Re diffusion along the coincidence interface of Mo(110) with Ti-terminated TiN(111), matched at 14:13 surface cells, rotated by 0.8°, TiN strained by 0.2% and -2.7% by PBEsol (remark: the same calculation in r2SCAN missed its lab check; an idealized interface; may depend on the cell's width) -> activation energy in the easiest direction minus the bulk's -0.17 eV, activation energy in the easiest direction minus the bulk's, plus the segregation energy -0.47 eV